Crystal & Case & Theory & Result \\
\hline
gaseous As(OMe)2 & name: dimethoxoarsenic & ωB97X-D3(BJ) & As–O distance (center to ligand) 1.777 Å; angle O-As-O 100 ° \\
gaseous AsO2⁻ & singlet, anion of: arsenic dioxide & ωB97X-D3(BJ) & As–O distance (center to ligand) 1.653 Å; angle O-As-O 114 ° \\
second transition state in the aqueous cleavage of the As-O bond of As(OH)2-OAs(OH)2 (a cluster model of the native oxide of a III-V compound of As) by acid hydrolysis with H3O⁺ & 3 further explicit waters, etchant at 1 mol/L, associative path; at this point: As-O breaks and H transfer & B3LYP-D4/C-PCM & r(As–O_leaving) 2.702 Å; imaginary frequency magnitude 628 cm⁻¹ \\
gaseous AsO2Br & name: bromodioxoarsenic & ωB97X-D3(BJ) & As–O distance (center to ligand) 1.597 Å; arsenic–bromine distance 2.257 Å; θ(Br–As–O) 113 °; angle O-As-O 134 ° \\